First-principles data

Within MS2, Zn2As3I (space group C2/c) (remark: doubtful: it includes the strain energy of another functional's geometry) is found to have an energy of formation of -0.2 eV per atom. A two-dimensional crystal of monoclinic TiCrTe4 (space group C2/m) (number of layers: 1) was studied in LDA (remark: doubtful: it includes the strain energy of another functional's geometry), where its energy of formation equals -0.3 eV per atom. ullmannite-type PdSbSe was studied in PET-MAD-S 1.6 (machine-learned potential), where its energy of formation equals -0.4 eV per atom. monoclinic NbWSe4 (space group Cm) was studied in PET-OMAD-S (machine-learned potential) (remark: doubtful: it includes the strain energy of another functional's geometry), where its energy of formation equals -0.7 eV per atom. Within PBE+D3(BJ), a two-dimensional crystal of monoclinic MoReSe4 (space group Cm) (number of layers: 1) is found to have an energy of formation of -0.3 eV per atom. monoclinic ordered Hf0.25Zr0.25Ti0.5O2 (space group Pm) was studied in r2SCAN (remark: doubtful: it includes the strain energy of another functional's geometry), where its energy of formation equals -3.4 eV per atom. Within r2SCAN, rhombohedral LuAlO3 (space group R-3c) (remark: doubtful: it includes the strain energy of another functional's geometry) is found to have an energy of formation of -3.5 eV per atom. Ta3Nb2 (space group C2/m) was studied in MACE-MPA-0 (machine-learned potential), where its energy of formation equals 0.0 eV per atom.